## RuIr (space group #187), -3.6% biaxial strain in the (0001) plane
PBE results
remark: doubtful
strain energy per atom: 86.91 meV atom⁻¹

## Ge2InSbTe5 (space group #8), +3% biaxial strain in the (100) plane
PBE results
strain energy per atom: 9.411 meV atom⁻¹
mean in-plane stress σ∥ (positive = tensile): 1.431 GPa

## PtSe2 (platinum(IV) selenide), two-dimensional structure, +4% uniaxial strain in its plane, at right angles to a shortest lattice vector
GFN1-xTB (tight binding) results
strain energy per atom: 9.141 meV atom⁻¹
in-plane uniaxial stress (+ tensile, − compressive): 1.849 N/m

## CuRu2P2I2 (space group #216), +1% uniaxial strain along [111]
PET-MAD-S 1.6 (machine-learned potential) results
strain energy per atom: 0.676 meV atom⁻¹
longitudinal stress in uniaxial tension (+) or compression (−): 0.989 GPa

## VMo4Si10 (space group #139), +0.8% uniaxial strain along [001]
PET-OMAD-S (machine-learned potential) results
strain energy per atom: 1.112 meV atom⁻¹
longitudinal stress in uniaxial tension (+) or compression (−): 3.323 GPa

## Mg3Zn2S5 (space group Immm), -1% uniaxial strain along [010]
PET-OMat-S (machine-learned potential) results
strain energy per atom: 0.558 meV atom⁻¹
longitudinal stress in uniaxial tension (+) or compression (−): -1.092 GPa

## ordered W0.75Mo0.25Fe2 (space group #156), -2% biaxial strain in the (10-10) plane
EAM (force field) results
strain energy per atom: 13.11 meV atom⁻¹
mean in-plane stress σ∥ (positive = tensile): -8.314 GPa

## NaAlTe2 (space group #140), +3% uniaxial strain along [100]
PET-OMAD-S (machine-learned potential) results
strain energy per atom: 0.527 meV atom⁻¹
longitudinal stress in uniaxial tension (+) or compression (−): 0.191 GPa

## WOSe (space group P-6m2), -4.5% uniaxial strain along [0001], other dimensions held
rev-vdW-DF2 results
strain energy per atom: 6.844 meV atom⁻¹
longitudinal stress in uniaxial tension (+) or compression (−): -3.237 GPa

## ordered Mg0.5Zn0.5O (space group #156), +2.4% biaxial strain in the (0001) plane, other dimensions held
PBE results
strain energy per atom: 11.83 meV atom⁻¹
mean in-plane stress σ∥ (positive = tensile): 6.316 GPa

## Co3NiCu (space group #160), +1.6% uniaxial strain along [0001]
SevenNet-0 (machine-learned potential) results
strain energy per atom: 1.873 meV atom⁻¹
longitudinal stress in uniaxial tension (+) or compression (−): 3.375 GPa

## CeNi4Cd (space group #216), -1.5% uniaxial strain along [001]
PBE results
strain energy per atom: 1.132 meV atom⁻¹
longitudinal stress in uniaxial tension (+) or compression (−): -1.618 GPa

## BaSrHfTiO6 (space group #47), +0.75% uniaxial strain along [001]
MACE-MPA-0 (machine-learned potential) results
strain energy per atom: 0.597 meV atom⁻¹
longitudinal stress in uniaxial tension (+) or compression (−): 1.877 GPa

## CdZn2Te3 (space group I-4m2), +4.5% shear strain between [001] and [110]
LDA results
strain energy per atom: 3.907 meV atom⁻¹
stress in shear: 1.011 GPa

## Sn3Si (space group P-4m2), +1.6% uniaxial strain along [110], other dimensions held
MS2 results
strain energy per atom: 1.877 meV atom⁻¹
longitudinal stress in uniaxial tension (+) or compression (−): 1.240 GPa

## CdZnS2 (space group P-4m2), +2.25% biaxial strain in the (001) plane
PBEsol results
strain energy per atom: 4.318 meV atom⁻¹
mean in-plane stress σ∥ (positive = tensile): 1.438 GPa

## CsRbFCl (space group P4mm), +1.5% uniaxial strain along [110]
SevenNet-l3i5 (machine-learned potential) results
strain energy per atom: 0.631 meV atom⁻¹
longitudinal stress in uniaxial tension (+) or compression (−): 0.370 GPa

## HfPtS2Se2 (space group #10), +2.25% shear strain between [001] and [010]
MACE-MPA-0+D3(BJ) (machine-learned potential) results
strain energy per atom: 0.829 meV atom⁻¹
stress in shear: 0.546 GPa

## WMo2 (space group #69), +3.6% shear strain between [100] and [001]
EAM (force field) results
strain energy per atom: 8.060 meV atom⁻¹
stress in shear: 4.567 GPa

## MoReS4, two-dimensional structure, +1% uniaxial strain along a shortest lattice vector
MACE-MPA-0 (machine-learned potential) results
strain energy per atom: 0.937 meV atom⁻¹
in-plane uniaxial stress (+ tensile, − compressive): 0.988 N/m

## MgZn6O7 (space group #8), +1.5% biaxial strain in the (001) plane, other dimensions held
SevenNet-0 (machine-learned potential) results
strain energy per atom: 4.754 meV atom⁻¹
mean in-plane stress σ∥ (positive = tensile): 3.983 GPa

## calcite-type ScBO3 (space group R-3c), -2% biaxial strain in the (11-20) plane
CHGNet 0.3.0 (machine-learned potential) results
strain energy per atom: 6.065 meV atom⁻¹
mean in-plane stress σ∥ (positive = tensile): -4.686 GPa

## ordered Si0.5Sn0.5 (space group #160), -1.5% biaxial strain in the (0001) plane
PBEsol results
remark: doubtful
strain energy per atom: 4.536 meV atom⁻¹

## ordered GdGe0.5Si0.5 (space group #38), +1.6% biaxial strain in the (001) plane, other dimensions held
PET-OMat-S (machine-learned potential) results
strain energy per atom: 6.554 meV atom⁻¹
mean in-plane stress σ∥ (positive = tensile): 2.661 GPa